First-principles data

WMoS₂Te₂ (P6̄m2, hexagonal), at 6 GPa by PBE+D3(BJ) -> min. optical phonon freq. at Γ (imag. as negative) 44.91 cm^-1
AsPS3 (C2/m) by optB88-vdW -> min. optical phonon freq. at Γ (imag. as negative) -92.65 cm^-1
TiSiO4 (Cmmm), -1.6% biaxial strain in the (010) plane by PET-OMat-S (machine-learned potential) -> min. optical phonon freq. at Γ (imag. as negative) 149.0 cm^-1
half-Heusler TiPtSn (F4̄3m, cubic) by DFT (PBEsol) -> min. optical phonon freq. at Γ (imag. as negative) 184.1 cm^-1, mean high-frequency relative permittivity 19.93, long-wavelength index of refraction (isotropic average) 4.465, refractive index difference n_e − n_o 0.000
SnSi₄Ge₅ (R3m, rhombohedral) by MACE-MPA-0 (machine-learned potential) -> min. optical phonon freq. at Γ (imag. as negative) 43.55 cm^-1
K2Ge2PSb (P3m1) by PET-MAD-S 1.6 (machine-learned potential) -> min. optical phonon freq. at Γ (imag. as negative) 43.39 cm^-1
BiGaSeTe₂ (R3m, rhombohedral) by optB88-vdW -> min. optical phonon freq. at Γ (imag. as negative) 36.39 cm^-1
cubic zirconium(III) nitride, +2.25% uniaxial strain along [001] by PET-OMAD-S (machine-learned potential) -> min. optical phonon freq. at Γ (imag. as negative) 441.1 cm^-1
zinc silicon nitride (P3m1, trigonal), +2.4% biaxial strain in the (0001) plane by DFT (PBEsol) -> min. optical phonon freq. at Γ (imag. as negative) 165.0 cm^-1
W-Pt-Ag compound W₆PtAg (Pm3̄, cubic) by PET-OMat-S (machine-learned potential) -> min. optical phonon freq. at Γ (imag. as negative) 62.19 cm^-1
γ-TiCu (P4/nmm), at 8 GPa by PET-OMAD-S (machine-learned potential) -> min. optical phonon freq. at Γ (imag. as negative) 194.0 cm^-1
Ti-W-Pt-Al compound TiWPtAl (P4mm, tetragonal) by SevenNet-l3i5 (machine-learned potential) -> min. optical phonon freq. at Γ (imag. as negative) 107.7 cm^-1
Ru-Cu-Al compound Ru₅Cu₂Al₇ (P4/mmm, tetragonal) by PET-OMat-S (machine-learned potential) -> min. optical phonon freq. at Γ (imag. as negative) 59.15 cm^-1
Ag-Al compound AgAl₃ (P4/mmm, tetragonal), on the lattice of CuAl3 by DFT (r2SCAN) -> min. optical phonon freq. at Γ (imag. as negative) 110.6 cm^-1
WMoTe4 (Pmma), +1% uniaxial strain along [001], other dimensions held by rVV10 -> min. optical phonon freq. at Γ (imag. as negative) 21.18 cm^-1
WMoSe₄ (tungsten molybdenum selenide) (P6̄m2, hexagonal) by rev-vdW-DF2 -> min. optical phonon freq. at Γ (imag. as negative) 24.05 cm^-1
BeGa₂O₄ (beryllium gallium oxide) (P2₁/m, monoclinic), +3.6% biaxial strain in the (001) plane, other dimensions held by PET-OMat-S+D3(BJ) (machine-learned potential) -> min. optical phonon freq. at Γ (imag. as negative) 82.72 cm^-1
Ni₃In₂PBr (R3m, rhombohedral) by DFT (PBEsol) -> min. optical phonon freq. at Γ (imag. as negative) 85.46 cm^-1
scheelite-type NaO₄I (I4₁/a, tetragonal), at 6 GPa by DFT (PBE) -> min. optical phonon freq. at Γ (imag. as negative) 96.84 cm^-1, mean high-frequency relative permittivity 3.573, long-wavelength index of refraction (isotropic average) 1.890 [experiment: NaO4I (H0_4, tetragonal, I41/a) at ambient pressure: refractive index = 1.743 (at 589 nm, along c)]
LiPdGa2 (Fm-3m), at 10 GPa by DFT-LDA -> min. optical phonon freq. at Γ (imag. as negative) 184.9 cm^-1
wurtzite boron nitride by DFT (r2SCAN) -> min. optical phonon freq. at Γ (imag. as negative) 485.8 cm^-1
Rb₅CuSe₃ (rubidium copper selenide) (P6̄2m, hexagonal), +1% biaxial strain in the (11-20) plane by DFT (PBE) -> min. optical phonon freq. at Γ (imag. as negative) 25.91 cm^-1
AuFeP (gold iron phosphide) (P6̄2m, hexagonal) by PET-OMat-S (machine-learned potential) -> min. optical phonon freq. at Γ (imag. as negative) -129.2 cm^-1
half-Heusler ZrPtGe (F-43m), on the lattice of TiPtGe by DFT (PBE) -> min. optical phonon freq. at Γ (imag. as negative) 206.9 cm^-1, mean high-frequency relative permittivity 16.27, long-wavelength index of refraction (isotropic average) 4.034, refractive index difference n_e − n_o 0.000
Ni-Al compound NiAl₂ (P3̄m1, trigonal), -1.6% uniaxial strain along [0001] by PET-MAD-S 1.6 (machine-learned potential) -> min. optical phonon freq. at Γ (imag. as negative) 194.0 cm^-1
W-Ni compound W₂Ni (Fm3̄m, cubic) by DFT-LDA -> min. optical phonon freq. at Γ (imag. as negative) 127.2 cm^-1
Ti2PtNiSn2 (R3m) by MACE-MPA-0 (machine-learned potential) -> min. optical phonon freq. at Γ (imag. as negative) 85.60 cm^-1
SiGe (Ama2, orthorhombic), +2% uniaxial strain along [010] by DFT (PBEsol) -> min. optical phonon freq. at Γ (imag. as negative) 65.04 cm^-1
RbMgBi (P4/nmm) by DFT (PBEsol) -> min. optical phonon freq. at Γ (imag. as negative) 52.34 cm^-1
CaZnO₂ (calcium zinc oxide) (I4₁/amd, tetragonal) by optB88-vdW -> min. optical phonon freq. at Γ (imag. as negative) -142.1 cm^-1
TlYS₂ (thallium yttrium sulfide) (R3̄m, rhombohedral), on the lattice of TlBiS2 by DFT (r2SCAN) -> min. optical phonon freq. at Γ (imag. as negative) 43.15 cm^-1
AgFeGa4Se8 (C2) by PET-OMat-S (machine-learned potential) -> min. optical phonon freq. at Γ (imag. as negative) 41.68 cm^-1